Computed values

formula, space group, method, result
cubic BiCuPd₂, "Fm3̄m, No. 225", r2SCAN meta-GGA, PDOS(EF) of palladium 4d orbitals per eV per atom of Pd 0.25; PDOS(EF) of copper 3d orbitals per eV per atom of Cu 0.10; PDOS(EF) of bismuth 6s orbitals per eV per atom of Bi 0.048; PDOS(EF) of bismuth 6p orbitals per eV per atom of Bi 0.46
monoclinic Ag₂GaZn₄, "C2/m, No. 12", r2SCAN meta-GGA, PDOS(EF) of silver 4d orbitals per eV per atom of Ag 0.038; PDOS(EF) of zinc 3d orbitals per eV per atom of Zn 0.006; PDOS(EF) of gallium 4s orbitals per eV per atom of Ga 0.050; PDOS(EF) of gallium 4p orbitals per eV per atom of Ga 0.32